Calculations on scission of surface-bound CC(O)O into surface-bound CO2 and a carbon adatom on Ru(10-15) with r2SCAN+rVV10//rev-vdW-DF2 (remark: the same calculation in rev-vdW-DF2 missed its lab check) yield an Ea from the adsorbed reactant of 1.11 eV.
With HSE06, we obtain for the O-Ti pair (O_i–Ti_Ga) in β-Ga2O3 (in its lowest form at each charge) (remark: not checked against measurements) a defect relaxation volume in charge state -1 at EF = E_VBM of 12.3 Å3, a relaxation volume in charge state -1 with the Fermi level at the conduction band minimum of 4.9 Å3, a formation energy shift per percent of tensile biaxial (001) strain, q = -1, at EF = EV of -204 meV/% and a formation energy change per unit tensile strain under [100] uniaxial stress, q = -1, EF at the valence band maximum of -23 meV/%.